[ωB97X-D3(BJ)] gas-phase protolysis MoO2Br2 + (CH3)2NNH2 → MoO2(CH3N(CH3)NH)Br + HBr: entropy change of the reaction at 298 K and 1 bar = -32.4 J/(mol K), zero-point energy correction to the reaction enthalpy = -11.4 kJ/mol
[ωB97X-D3(BJ)] the gas-phase reaction CH3CH2OH + cyclo[NHSiH2NHSiH2] → CH3CH2OSiH2NHSiH2NH2, second reactant: a molecular model of a silazane ring of two Si; surface modeled: silicon nitride (remark: a structure keeps a stray imaginary mode): entropy change of the reaction at 298 K and 1 bar = -142.5 J/(mol K), zero-point energy correction to the reaction enthalpy = 6.9 kJ/mol
[ωB97X-D3(BJ)] gas-phase ligand exchange Al(N(CH3)2)3 + AlH3 → AlH(N(CH3)2)2 + AlH2(N(CH3)2): entropy change of the reaction at 298 K and 1 bar = 30.4 J/(mol K), zero-point energy correction to the reaction enthalpy = 5.2 kJ/mol
[ωB97X-D3(BJ)] the gas-phase reaction Hf(CH3O)(MeCp)2(CH3) + C6H5OH → Hf(OC6H5)(CH3O)(MeCp)2 + CH4, second reactant: a molecular model of a phenolic hydroxyl; surface modeled: an oxidised carbon mask, or a resist: entropy change of the reaction at 298 K and 1 bar = -43.4 J/(mol K), zero-point energy correction to the reaction enthalpy = -2.9 kJ/mol
[ωB97X-D3(BJ)] protonolysis reaction SiHCl3(g) + HCl(g) → SiCl4(g) + H2(g): entropy change of the reaction at 298 K and 1 bar = -39.1 J/(mol K), zero-point energy correction to the reaction enthalpy = -9.6 kJ/mol
[ωB97X-D3(BJ)] gas-phase reaction HF + Si(OCH3)(OSiH3)3 → Si(OH)(OSiH3)3 + CH3F, second reactant: a molecular model of a methoxy group; surface modeled: silica: entropy change of the reaction at 298 K and 1 bar = 15.5 J/(mol K), zero-point energy correction to the reaction enthalpy = 3.4 kJ/mol
[ωB97X-D3(BJ)] gas-phase formation of ReHCl4 and SiH3SiH2Cl from ReCl5 and Si2H6 via ligand exchange: entropy change of the reaction at 298 K and 1 bar = 34.1 J/(mol K), zero-point energy correction to the reaction enthalpy = 2.3 kJ/mol
[ωB97X-D3(BJ)] oxidative addition Pt(CH3)2(g) + SiH2Cl2(g) → Pt(SiH2Cl)(CH3)2Cl(g): entropy change of the reaction at 298 K and 1 bar = -158.3 J/(mol K), zero-point energy correction to the reaction enthalpy = 6.8 kJ/mol
[ωB97X-D3(BJ)] gas-phase reaction C6H5NH2 + cyclo[NHSiH2NHSiH2] → C6H5NHSiH2NHSiH2NH2, second reactant: a molecular model of a silazane ring of two Si; surface modeled: silicon nitride (remark: a structure keeps a stray imaginary mode): entropy change of the reaction at 298 K and 1 bar = -155.0 J/(mol K), zero-point energy correction to the reaction enthalpy = 5.8 kJ/mol
[ωB97X-D3(BJ)] homogeneous gas reaction TiF4 + CH3 → TiF3 + CH3F (abstraction route): entropy change of the reaction at 298 K and 1 bar = 22.2 J/(mol K), zero-point energy correction to the reaction enthalpy = 16.4 kJ/mol
[ωB97X-D3(BJ)] oxidative addition Mo(CO)5(g) + H2O(g) → MoH(OH)(CO)5(g): entropy change of the reaction at 298 K and 1 bar = -129.4 J/(mol K), zero-point energy correction to the reaction enthalpy = -1.8 kJ/mol
[ωB97X-D3(BJ)] gas-phase oxidative addition Ir(EtCp) + H2O → IrH(EtCp)(OH): entropy change of the reaction at 298 K and 1 bar = -175.9 J/(mol K), zero-point energy correction to the reaction enthalpy = 9.2 kJ/mol
[ωB97X-D3(BJ)] gas-phase silylation Rh(acac)3 + SiH4 → Rh(SiH3)(acac)2 + Hacac, Hacac: acetylacetone (enol), acac: acetylacetonate: entropy change of the reaction at 298 K and 1 bar = 70.5 J/(mol K), zero-point energy correction to the reaction enthalpy = 7.8 kJ/mol
[ωB97X-D3(BJ)] gas-phase reaction C6H5NH2 + SiH(OSiH3)3 → H2 + Si(OSiH3)3(NHC6H5), second reactant: a molecular model of a hydride; surface modeled: silica: entropy change of the reaction at 298 K and 1 bar = -60.5 J/(mol K), zero-point energy correction to the reaction enthalpy = -20.4 kJ/mol
[ωB97X-D3(BJ)] gas-phase formation of Ga(CH3)2Cl and SiH2ClCH3 from Ga(CH3)3 and SiH2Cl2 via ligand exchange: entropy change of the reaction at 298 K and 1 bar = 4.4 J/(mol K), zero-point energy correction to the reaction enthalpy = 3.4 kJ/mol
[ωB97X-D3(BJ)] bimolecular gas-phase O-transfer step from RhCl3 + N2O to RhOCl3 + N2 (remark: a ground state's spin is unsure): entropy change of the reaction at 298 K and 1 bar = -10.6 J/(mol K), zero-point energy correction to the reaction enthalpy = -6.1 kJ/mol
[ωB97X-D3(BJ)] the gas-phase ligand exchange Al(CH3CH(CH3)O)(CH3)2 + SiH2Cl2 → Al(CH3CH(CH3)O)(CH3)Cl + SiH2ClCH3: entropy change of the reaction at 298 K and 1 bar = -18.2 J/(mol K), zero-point energy correction to the reaction enthalpy = 4.4 kJ/mol
[ωB97X-D3(BJ)] gas-phase formation of SiH2Cl2 and BH2Cl from SiHCl3 and BH3 via ligand exchange: entropy change of the reaction at 298 K and 1 bar = 18.9 J/(mol K), zero-point energy correction to the reaction enthalpy = 3.5 kJ/mol
[ωB97X-D3(BJ)] protonolysis reaction B(CH3)3(g) + HCOOH(g) → B(CH3)2(OCHO)(g) + CH4(g): entropy change of the reaction at 298 K and 1 bar = -20.3 J/(mol K), zero-point energy correction to the reaction enthalpy = -0.5 kJ/mol
[ωB97X-D3(BJ)] gas-phase abstraction pathway from ZnCl2 + H to ZnCl + HCl: entropy change of the reaction at 298 K and 1 bar = 42.4 J/(mol K), zero-point energy correction to the reaction enthalpy = 13.6 kJ/mol
[ωB97X-D3(BJ)] gas-phase ligand exchange NbH3Cp2 + Al(CH3)3 → NbH2(CH3)Cp2 + AlH(CH3)2: entropy change of the reaction at 298 K and 1 bar = -4.8 J/(mol K), zero-point energy correction to the reaction enthalpy = 2.8 kJ/mol
[ωB97X-D3(BJ)] gas-phase abstraction Sc(MeCp)3 + H → Sc(cyclo[C(CH2)CHCHCHCH])(MeCp)2 + H2: entropy change of the reaction at 298 K and 1 bar = 17.3 J/(mol K), zero-point energy correction to the reaction enthalpy = -7.5 kJ/mol
[ωB97X-D3(BJ)] gas-phase oxidative addition Rh(C2H4)Cp + H2 → RhH2(C2H4)Cp: entropy change of the reaction at 298 K and 1 bar = -122.8 J/(mol K), zero-point energy correction to the reaction enthalpy = 20.8 kJ/mol
[ωB97X-D3(BJ)] gas-phase formation of Ti(SiCl3)Cl3 and SiCl4 from TiCl4 and Si2Cl6 by silylation: entropy change of the reaction at 298 K and 1 bar = 5.1 J/(mol K), zero-point energy correction to the reaction enthalpy = -0.6 kJ/mol
[ωB97X-D3(BJ)] gas-phase formation of W(SiCl3)F5 and HF from WF6 and SiHCl3 by silylation: entropy change of the reaction at 298 K and 1 bar = 5.0 J/(mol K), zero-point energy correction to the reaction enthalpy = -3.2 kJ/mol
[ωB97X-D3(BJ)] the gas-phase ligand exchange SiH2Cl2 + BH3 → SiH3Cl + BH2Cl: entropy change of the reaction at 298 K and 1 bar = 10.1 J/(mol K), zero-point energy correction to the reaction enthalpy = 1.9 kJ/mol
[ωB97X-D3(BJ)] the gas-phase oxidative addition NiCl2 + H2O → NiH(OH)Cl2 (remark: spin-contaminated; a species has a lower, rearranged form): entropy change of the reaction at 298 K and 1 bar = -126.5 J/(mol K), zero-point energy correction to the reaction enthalpy = -3.2 kJ/mol
[ωB97X-D3(BJ)] gas-phase reaction MoOCl4 + cyclo[OSiH2OSiH2OSiH2OSiH2] → MoO(OSiH2OSiH2OSiH2OSiH2Cl)Cl3, second reactant: a molecular model of a siloxane ring of four Si; surface modeled: silica (remark: the new group bends back onto the metal, which a surface may not allow): entropy change of the reaction at 298 K and 1 bar = -190.3 J/(mol K), zero-point energy correction to the reaction enthalpy = 5.3 kJ/mol
[ωB97X-D3(BJ)] gas-phase formation of ZnHCl and AlH2Cl from ZnCl2 and AlH3 via ligand exchange: entropy change of the reaction at 298 K and 1 bar = 16.2 J/(mol K), zero-point energy correction to the reaction enthalpy = 2.9 kJ/mol
[ωB97X-D3(BJ)] the gas-phase reaction SiCl(CH3)3 + Si(OH)3(Si(OH)3) → Si(CH3)3(Si(OH)3) + SiCl(OH)3, second reactant: a molecular model of an oxygen vacancy, which is an Si-Si bond; surface modeled: silica: entropy change of the reaction at 298 K and 1 bar = 25.9 J/(mol K), zero-point energy correction to the reaction enthalpy = -2.5 kJ/mol
[ωB97X-D3(BJ)] gas-phase ligand exchange Rh(hfac)(CO)2 + AlH3 → RhH(CO)2 + AlH2(hfac), hfac: hexafluoroacetylacetonate: entropy change of the reaction at 298 K and 1 bar = 43.3 J/(mol K), zero-point energy correction to the reaction enthalpy = 4.6 kJ/mol
[ωB97X-D3(BJ)] the gas-phase reaction SiCl(CH3)3 + Si(OH)(CH3)(OSiH3)2 → Si(CH3)(OSiH3)2(OSi(CH3)3) + HCl, second reactant: a molecular model of a silanol beside a methyl; surface modeled: a low-k organosilicate: entropy change of the reaction at 298 K and 1 bar = -45.3 J/(mol K), zero-point energy correction to the reaction enthalpy = -7.3 kJ/mol